Simulation summary

According to HSE06 (on a learned potential's structures, which DFT didn't relax again where its forces were small, with any size correction from that potential's own relaxations, and in HSE06's lattice), tetragonal GeV₂O₆ [P4₂/mnm] (ion: O, by: vacancy, directions: 1) (remark: here with no correction for the supercell's size) has a V_O hopping barrier E_mig for the easiest percolating pathway at the HSE06 level of 1.20 eV. At the the study of adsorption in HSE06+D4 (starting from r2SCAN+rVV10's structures) level, a (102) slab of tetragonal AlGaCu₂Te₄ [I-42m] shows an O adsorption energy (HSE06+D4) of 0.77 eV, a S adsorption energy (HSE06+D4) of 0.04 eV and an oxygen adsorption energy minus sulfur adsorption energy using HSE06 with the D4 dispersion correction of 0.731 eV.